Computed values

MACE-MPA-0 (machine-learned potential) run on NaLi2YP2 (P-3m1) (remark: without LO-TO splitting) finished: highest optical phonon frequency at Γ = 441 1/cm
SevenNet-l3i5 (machine-learned potential) run on monoclinic YNaSn2S4 (P2/m) (remark: without LO-TO splitting) finished: highest optical phonon frequency at Γ = 247 1/cm
DFT (PBEsol) run on rhombohedral SrSnTi2O6 (R3) (remark: without LO-TO splitting) finished: highest optical phonon frequency at Γ = 675 1/cm
EAM (force field) run on rhombohedral Pt2Cu3Ag2 (R3m) (remark: without LO-TO splitting) finished: highest optical phonon frequency at Γ = 236 1/cm
DFT (PBEsol) run on monoclinic BaPb2Ag3O6 (C2/m) (remark: without LO-TO splitting) finished: highest optical phonon frequency at Γ = 505 1/cm
MACE-MPA-0 (machine-learned potential) run on Sc2CoGa2 (Amm2) (remark: without LO-TO splitting) finished: highest optical phonon frequency at Γ = 257 1/cm
DFT (PBEsol) run on monoclinic H8NC3Cl (P21/c), +2.4% uniaxial strain along [010], other dimensions held (remark: without LO-TO splitting) finished: highest optical phonon frequency at Γ = 3001 1/cm
PET-OMat-S (machine-learned potential) run on In2Ge (Fm-3m) (remark: without LO-TO splitting) finished: highest optical phonon frequency at Γ = 98 1/cm
DFT (r2SCAN) run on trigonal AgAuNiIn (P3m1) (remark: without LO-TO splitting) finished: highest optical phonon frequency at Γ = 234 1/cm
DFT (LDA) run on tetragonal YOs2Ge2 (I4/mmm) (remark: without LO-TO splitting) finished: highest optical phonon frequency at Γ = 281 1/cm
MACE-MPA-0 (machine-learned potential) run on monoclinic CoNi2Cu5 (C2/m) (remark: without LO-TO splitting) finished: highest optical phonon frequency at Γ = 249 1/cm
PET-OMat-S (machine-learned potential) run on In4Co (Ibam) (remark: without LO-TO splitting) finished: highest optical phonon frequency at Γ = 217 1/cm
MACE-MPA-0 (machine-learned potential) run on CuNiSn (P-62m) (remark: without LO-TO splitting) finished: highest optical phonon frequency at Γ = 206 1/cm
MACE-MPA-0 (machine-learned potential) run on monoclinic Cs2CuSnTeSe3 (Cm) (remark: without LO-TO splitting) finished: highest optical phonon frequency at Γ = 210 1/cm
PET-OMat-S (machine-learned potential) run on trigonal BaLa2Se3 (P-3m1) (remark: without LO-TO splitting) finished: highest optical phonon frequency at Γ = 170 1/cm
DFT (PBEsol) run on orthorhombic NbWMoCo5 (Amm2) (remark: without LO-TO splitting) finished: highest optical phonon frequency at Γ = 281 1/cm